Calculated properties

Compound & Case & Method & Remark & ⁷⁵As nuclear quadrupole coupling constant [MHz] & Integrated spin magnetization in the atom's Voronoi volume [electrons] \\
\hline
gallium arsenide & Ir$_{Ga}$ defect, charge 0, spin 1, about Cs symmetry, nucleus: As with 1 Ir at 2.41 Å and 3 Ga at 2.46 to 2.47 Å, 2.41 Å from the atom with the most spin & DD-PBE0 on HSE06 geometries & the ground state is unsure & -16.5 & 0.156 \\